{"formula": "BeAlSiO3N", "sg": "No. 11", "case": "temperature: 300, grain: 20", "xc": "Boltzmann equation in r²SCAN", "mean lattice thermal conductivity at 300 K by the Boltzmann equation in r2SCAN [W/(m K)]": 78.66, "lattice thermal conductivity in its worst direction at 300 K by the Boltzmann equation in r2SCAN [W/(m K)]": 52.49, "ratio of the best direction's lattice thermal conductivity to the worst's at 300 K by the Boltzmann equation in r2SCAN": 2.41, "mean width of the phonons, as a share of their frequency, at 300 K by the Boltzmann equation in r2SCAN [%]": 0.40, "share of the lattice thermal conductivity that is tunnelling between modes at 300 K by the Boltzmann equation in r2SCAN [%]": 0.00, "mean lattice thermal conductivity in r2SCAN at 300 K in grains of 20 nm [W/(m K)]": 17.4}
{"formula": "Hg2In4Pb3(01-12) slab", "sg": "No. 164", "xc": "DFT-r2SCAN", "surface energy [J/m²]": 0.32}
{"formula": "MnTiN2", "sg": "I-42d", "xc": "DFT-HSE06", "calculated band gap [eV]": 1.75}
{"formula": "Ba3SrNiO5", "sg": "No. 129", "xc": "derived from displacements and Berry phases for the dielectric response (r²SCAN+U)", "lowest polar vibration [cm⁻¹]": 31}
{"formula": "Ba3PbO", "sg": "P63/mmc", "case": "temperature: 300, bands: hse06, doping: 20", "xc": "Boltzmann transport with scattering in proportion to the density of states (r²SCAN's bands fitted to HSE06's, with spin-orbit coupling)", "Seebeck coefficient with 10²⁰ electrons per cm³ at 300 K, with scattering in proportion to the density of states [μV/K]": -38, "Seebeck coefficient with 10²⁰ holes per cm³ at 300 K, with scattering in proportion to the density of states [μV/K]": 6}
{"formula": "ScOs2B", "sg": "No. 63", "xc": "DFT-r2SCAN", "shear modulus [GPa]": 137, "Young's modulus [GPa]": 346}
{"formula": "KTlGa2Te3(131) slab", "sg": "No. 12", "xc": "r²SCAN+rVV10", "surface energy [J/m²]": 0.31}
{"formula": "NaLiSi12C12", "sg": "No. 156", "xc": "DFT-r2SCAN", "net moment [μB per atom]": 0.00}
{"formula": "CoSbTe", "sg": "No. 198", "xc": "DFT-HSE06", "calculated least direct gap [eV]": 0.91}
{"formula": "Gd2SbO2", "sg": "Cmce", "xc": "DFT-r2SCAN", "density [g/cm³]": 7.56, "energy above competing phases [meV/atom]": -52, "cohesive energy [eV/atom]": 6.16}
{"formula": "Mg2RhSi2", "sg": "No. 12", "xc": "DFT-r2SCAN", "shear modulus [GPa]": 48, "Young's modulus [GPa]": 124}
{"formula": "Nb6NiAl", "sg": "No. 200", "xc": "DFT-PBEsol", "logarithmic mean energy of the phonons that couple [meV]": 10.2, "London penetration depth without defects [nm]": 110, "coherence length without defects [nm]": 2, "spread of the superconducting gap over the Fermi surface [%]": 40, "product of λ and the phonons' mean square energy [meV²]": 530}
{"formula": "Li3Al", "sg": "Pm-3m", "case": "(211) surface", "xc": "DFT-r2SCAN", "surface energy [J/m²]": 0.40}
{"formula": "KNaTlBi", "sg": "No. 216", "xc": "r²SCAN+rVV10", "energy of formation [eV per atom]": -0.33}
{"formula": "Cr2MoCN2", "sg": "P63mc", "xc": "DFT-r2SCAN", "energy of formation [eV per atom]": -0.53}
{"formula": "GaGe2Si2As", "sg": "No. 156", "xc": "DFT-r2SCAN", "net moment [μB per atom]": 0.00}